First-principles data

Within r²SCAN, EuScGe2O7 (space group C2, monoclinic) is found to have a NV (300 K) of 4.8e+20 cm⁻³, an energy separation to the next valence band of the same spin of 0.07 eV and an energy spacing ΔE between the α- and β-spin valence-band tops of 0.45 eV.

Within r2SCAN+U, NaBaFeAmO6 (space group F-43m, cubic) is found to have a NV (300 K) of 8.5e+20 cm⁻³, an energy separation to the next valence band of the same spin of 0.00 eV and an energy spacing ΔE between the α- and β-spin valence-band tops of 0.47 eV.

Within r2SCAN+U, NaNi2H3S2O10 (space group C2/m) is found to have a NV (300 K) of 1.3e+20 cm⁻³, an energy separation to the next valence band of the same spin of 0.46 eV and an energy spacing ΔE between the α- and β-spin valence-band tops of 0.55 eV.

TlAgIrF6 (space group C2, monoclinic) was studied in r²SCAN, where its NV (300 K) equals 3.2e+20 cm⁻³, its energy separation to the next valence band of the same spin equals 0.04 eV and its energy spacing ΔE between the α- and β-spin valence-band tops equals 0.18 eV.

Mn3Cr3Te2O16 (space group P1, triclinic) was studied in r2SCAN+U, where its NV (300 K) equals 7.3e+19 cm⁻³, its energy separation to the next valence band of the same spin equals 0.37 eV and its energy spacing ΔE between the α- and β-spin valence-band tops equals 1.75 eV.

Within r2SCAN+U, Mg3Co2O7 (space group Cmc21, orthorhombic) is found to have a NV (300 K) of 3.8e+20 cm⁻³, an energy separation to the next valence band of the same spin of 0.00 eV and an energy spacing ΔE between the α- and β-spin valence-band tops of 0.10 eV.

KPu(AsO4)2 (space group C2/m, monoclinic) was studied in r²SCAN, where its NV (300 K) equals 9.6e+19 cm⁻³, its energy separation to the next valence band of the same spin equals 0.22 eV and its energy spacing ΔE between the α- and β-spin valence-band tops equals 0.39 eV.

Within r2SCAN+U, GaVO3 (space group P63/mmc, hexagonal) is found to have a NV (300 K) of 6e+20 cm⁻³, an energy separation to the next valence band of the same spin of 0.00 eV and an energy spacing ΔE between the α- and β-spin valence-band tops of 1.80 eV.

Rb2TlNpF8 (space group I-4m2, tetragonal) was studied in r²SCAN, where its NV (300 K) equals 4.8e+20 cm⁻³, its energy separation to the next valence band of the same spin equals 0.01 eV and its energy spacing ΔE between the α- and β-spin valence-band tops equals 0.58 eV.

Ca6Co3RhO12 (space group P-1, triclinic) was studied in r2SCAN+U, where its NV (300 K) equals 1.4e+20 cm⁻³, its energy separation to the next valence band of the same spin equals 0.11 eV and its energy spacing ΔE between the α- and β-spin valence-band tops equals 0.24 eV.

Within r2SCAN+rVV10, Fr2EuBr4 (space group I4/mmm, tetragonal) is found to have a NV (300 K) of 1.8e+21 cm⁻³ and an energy separation to the next valence band of the same spin of 0.00 eV.

Within r²SCAN, Rb2SrNpO4 (space group P2/m, monoclinic) is found to have a NV (300 K) of 3.5e+20 cm⁻³, an energy separation to the next valence band of the same spin of 0.20 eV and an energy spacing ΔE between the α- and β-spin valence-band tops of 2.26 eV.

nickel antimonate (space group P321, trigonal) was studied in r2SCAN+U, where its NV (300 K) equals 6.9e+20 cm⁻³, its energy separation to the next valence band of the same spin equals 0.00 eV and its energy spacing ΔE between the α- and β-spin valence-band tops equals 0.08 eV.

Within r²SCAN, CuAu2F8 (space group P21/c, monoclinic) is found to have a NV (300 K) of 5.1e+20 cm⁻³, an energy separation to the next valence band of the same spin of 0.00 eV and an energy spacing ΔE between the α- and β-spin valence-band tops of 0.62 eV.

Within r2SCAN+U, RaFe2AmO5 (space group P4/nmm, tetragonal) is found to have a NV (300 K) of 1.4e+21 cm⁻³, an energy separation to the next valence band of the same spin of 0.00 eV and an energy spacing ΔE between the α- and β-spin valence-band tops of 0.06 eV.

Sm4Mo4O11 (space group Pbam, orthorhombic) was studied in r2SCAN+U, where its NV (300 K) equals 6.2e+20 cm⁻³, its energy separation to the next valence band of the same spin equals 0.00 eV and its energy spacing ΔE between the α- and β-spin valence-band tops equals 0.01 eV.